First-principles data

NaCuZr2F11 [No. 2], neutral Ar interstitial defect, 30-atom cell, from the pure elements / HSE06 (remark: doubtful: it includes the strain energy of another functional's geometry) / energy of formation: 1.89 eV